First-principles data

NH₂-treated C dangling bond (Si3 back-bonded) near the SiO₂/4H-SiC interface on the polar faces, in the 4H-SiC, 1.0 Å away from interface 2 with SiO₂, C face (0001̄) | r²SCAN (remark: one site in one model; a lower structure may be missing; its depth differs with its charge; the same calculation in HSE06 missed its lab check) | E(+1/0) − E_V in terms of the 4H-SiC valence band edge 0.29 eV